gaseous GeMe3(NiPr2), name: (diisopropylamino)trimethylgermane by ωB97M-V//ωB97X-D3(BJ) (remark: not checked against measurements) → vertical ionisation energy (VIE) 7.38 eV, AIE 6.96 eV